DFT results

1. MgSc$_4$PdCu$_2$ in R$\bar{3}$m, rhombohedral: DFT-PBEsol average DOS within approximately ±0.2 eV of the Fermi level 0.793 states/eV per atom, shear modulus (VRH average) 32.53 GPa, Young's modulus (Voigt–Reuss–Hill average) 86.61 GPa, elastic modulus C$_{11}$ 136.7 GPa, elastic modulus C$_{12}$ 67.95 GPa, elastic modulus C$_{13}$ 54.74 GPa
2. BaCaSb in P4/nmm, tetragonal, (1 0 0) slab, t$_{film}$ = 7.4 Å: DFT-r2SCAN average DOS within approximately ±0.2 eV of the Fermi level 0.998 states/eV per atom